fluorinated m-HfO2(001) with 7.6 bridging F/nm², surface Hf atom (bonded to 4 O and 2 F, and to Cl of the adsorbate; 1.0 Å below the adsorbate-free surface's top heavy atom; Hf-O 2.02 to 2.24 Å, Hf-F 2.08 to 2.11 Å, Hf-adsorbate Cl 2.75 Å) beside intact adsorbed AlCl3, surface coverage 0.95 nm⁻²; r2SCAN ΔSCF on r2SCAN+rVV10 geometries (remark: its lab check passed, but had no case like this; one of several forms of this termination; the surface is metastable, as it has a lower form; its calibration, in a metal, may not carry over; less sure for a transition metal in a compound); Hf 4f7/2 binding energy (referenced to the vacuum level of the adsorbate-free surface, calibrated to one measured line): 23.21 eV